gas-phase dissociation Pt(OH)(Me-amd) → Pt(Me-amd) + OH, Me-amd: N,N'-dimethylacetamidinato; PBE0-D3(BJ)//ωB97X-D3(BJ) (remark: not checked against measurements); bond dissociation energy at 0 K: 4.15 eV